Simulation summary

With r2SCAN+rVV10, we obtain for Cs2Mo3As3 (space group No. 187) a current spin polarization (I_maj − I_min)/(I_maj + I_min) of 0.0 %, a v_F of 2.64 10⁵ m/s, a minimum directional plasma frequency of 0.61 eV, a ρλ of 65.2 10⁻¹⁶ Ω m², a resistivity–mean free path product along the most favorable axis of 27.6 10⁻¹⁶ Ω m² and a ρλ along the worst axis of 205.5 10⁻¹⁶ Ω m².